Computed values

RbMn3O6 [C2/m]
functional: r2SCAN+U
mh* along b: 14 m₀
effective hole mass parallel to a: 26 m₀

TiPdPtZn [I-4m2]
functional: r2SCAN
calculated fundamental gap including spin–orbit effects: 0.00 eV

C₇H₄N₂F₂ [P-1]
functional: r2SCAN+rVV10 shifted to the HSE06 gap
n∞: 1.71
optical dielectric constant: 2.91
index of refraction n for 589 nm light: 1.74
static electronic birefringence: 0.452
optical birefringence at 589 nm: 0.497
reciprocal dispersive power: 27

C₄H₈CdF₄MoN₂O₄ [P3₂21]
functional: HSE06
calculated band gap: 4.43 eV

CaY₂Pd₄Ga₂ [C2/m]
functional: r2SCAN
electric field gradient Vzz at Ca: -2.84 ×10²¹ V/m²
Ca quadrupolar asymmetry parameter ηQ: 0.48
magnitude of CQ(Ca): 2.80 MHz
highest nuclear quadrupole resonance frequency of calcium: 0.587 MHz
electric field gradient Vzz at Y: -4.96 ×10²¹ V/m²
Y quadrupolar asymmetry parameter ηQ: 0.75

MoNi3Pt12 [P4/mmm]
functional: r2SCAN
electron occupation of the 4d subshell per molybdenum atom: 5.1
occupied Mo 4d band center relative to the Fermi level: -3.60 eV
electron occupation of the 3d subshell per nickel atom: 8.7
occupied Ni 3d band center relative to the Fermi level: -1.95 eV
electron occupation of the 5d subshell per platinum atom: 8.9
occupied Pt 5d band center relative to the Fermi level: -3.74 eV

Sc₂Cu₄Zn₅ [Fmmm]
functional: r2SCAN
interband contribution to ε2 at 0.5 eV: 118
interband contribution to ε2 at 0.75 eV: 66
interband contribution to ε2 at 1 eV: 42
interband contribution to ε2 at 1.25 eV: 35
interband contribution to ε2 at 1.5 eV: 36
interband contribution to ε2 at 2 eV: 18

CaNTe [P2₁/c]
functional: r2SCAN+rVV10
nearest-neighbour N–N distance: 1.10 Å
distance between the nearest calcium and nitrogen atoms: 2.72 Å
distance between the nearest calcium and tellurium atoms: 3.13 Å

NiPdSn [P21/m]
functional: r2SCAN
electric field gradient Vzz at Ni: 0.81 ×10²¹ V/m²
Ni quadrupolar asymmetry parameter ηQ: 0.60
magnitude of CQ(Ni): 3.16 MHz
highest nuclear quadrupole resonance frequency of nickel: 1.67 MHz
electric field gradient Vzz at Pd: -6.76 ×10²¹ V/m²
Pd quadrupolar asymmetry parameter ηQ: 0.36

Ta3Mn [P4/mmm]
functional: r2SCAN
formation energy per atom: -0.02 eV atom⁻¹

Sr2Ru2Si2C [C2/m]
functional: HSE06
calculated band gap: 0.00 eV

Ba₃GeO₅ [R3m]
functional: HSE06
calculated band gap: 4.10 eV

C32H20N4 [P-1]
functional: r2SCAN+SOC
valence-band spin splitting: 0.00 meV
k-linear spin-splitting coefficient of the valence band: 0.00 eV Å
SOC-induced conduction-band spin splitting: 0.00 meV
spin-splitting coefficient αCB: 0.00 eV Å

KTl₂PuF₆ [P-1]
functional: r2SCAN+U
Pu-site μ_spin magnitude (incl. SOC): 4.21 μB
total spin magnetization with SOC: 4.86 μB per formula unit

LiCo₂F₆ [P4₂nm]
functional: r2SCAN+U
magnetization M: 0.00 μ_B/atom

AgSn₅Te₆ [C2/m], 119Sn nuclear gamma resonance (NGR) spectrum
functional: r2SCAN+rVV10
mean IS (vs. CaSnO₃ or SnO₂): 3.30 mm/s

SrMgB12 [P4/mmm]
functional: r2SCAN
volume per atom: 10.2 Å^3/atom

YNiGa5 [P4/mmm]
functional: r2SCAN
remark: metallic, and in good metals electrons carry most of the heat
electron thermal conductivity ke at 300 K (WF law): 44 W/m-K
Pugh's ductility index (B/G): 1.90
longitudinal sound velocity: 4.71 km/s
S-wave velocity VS: 2.62 km/s
average elastic wave velocity vm: 2.92 km/s
Debye temperature θD: 336 K
minimum lattice thermal conductivity: 0.83 W/m-K

YPd₄Sn [C2/m]
functional: r2SCAN
reflectivity at 450 nm: 45 %
reflectivity at 550 nm: 51 %
reflectivity at 633 nm: 55 %
reflectivity at 650 nm: 55 %

Zr5GaBi3 [P63/mcm]
functional: r2SCAN
unscreened plasma energy of the conduction electrons: 2.22 eV
smallest principal Drude plasma energy ħω_p: 2.07 eV
lowest plasmon energy: 16.82 eV
total solar absorptance of an opaque surface: 44 %
visible light transmittance of a 10 nm film: 26 %
width of the hyperbolic region: 0.00 eV

Na₂HAsO₄ [P2₁]
functional: r2SCAN shifted to the HSE06 gap
refractive index along the b axis at 589 nm: 1.57
refractive index for 589 nm light polarised at an angle of 31° to the a-axis: 1.57
n (λ = 589 nm, E at 56° to c): 1.64

FeOs2Be3 [P63/mmc]
functional: r2SCAN
electric field gradient Vzz at Fe: -1.34 ×10²¹ V/m²
Fe quadrupolar asymmetry parameter ηQ: 0.00
electric field gradient Vzz at Be: 0.19 ×10²¹ V/m²
Be quadrupolar asymmetry parameter ηQ: 0.25
magnitude of CQ(Be): 0.247 MHz
highest nuclear quadrupole resonance frequency of beryllium: 0.125 MHz

La₃RuPt₂Sn₃ [P-62m]
functional: r2SCAN
B0: 101 GPa

Y₃Rh₂Al₉ [Immm]
functional: r2SCAN
L* value: 79
CIE a*: 2
CIE 1976 b* coordinate: 4
CIELAB chroma: 4

Ca₂MnPd₄Ge₃ [P-4m2]
functional: r2SCAN
electron occupation of the 4p subshell per germanium atom: 3.2
occupied Ge 4p band center relative to the Fermi level: -3.18 eV

CaRh₂In [P4/mmm]
functional: r2SCAN
electron occupation of the 4d subshell per rhodium atom: 8.7
occupied Rh 4d band center relative to the Fermi level: -1.78 eV
electron occupation of the 5s subshell per indium atom: 1.1
occupied In 5s band center relative to the Fermi level: -6.07 eV
electron occupation of the 5p subshell per indium atom: 2.2
occupied In 5p band center relative to the Fermi level: -2.76 eV

Ba₂Ag₇Zn [P-4m2]
functional: r2SCAN
magnitude of CQ(Zn): 9.17 MHz
highest nuclear quadrupole resonance frequency of zinc: 2.75 MHz

BiIrCl₆ [C2]
functional: r2SCAN+rVV10
electron mass 11° off the [101] direction: 0.98 m₀
electron effective mass me* along the b direction: 2.8 m₀
electron mass 7° off the [10−1] direction: 3.8 m₀

Sc₄SbTe₃ [Cmmm]
functional: r2SCAN+rVV10
ε′(633 nm): 3.9
dielectric loss factor ε″ at 633 nm wavelength: 5.7

CaRh2Ga [P63/mmc]
functional: r2SCAN
width of the hyperbolic region: 0.00 eV
mean ε2 over 800–2500 nm (interband only, no Drude term): 45

Cs₂NaGdF₆ [Fm-3m]
functional: r2SCAN
distance between the nearest gadolinium and fluorine atoms: 2.22 Å
distance between the nearest sodium and fluorine atoms: 2.33 Å
distance between the nearest cesium and fluorine atoms: 3.21 Å

Mg₂Pd₂In [Immm]
functional: r2SCAN
density of states at the Fermi energy: 0.33 per eV per atom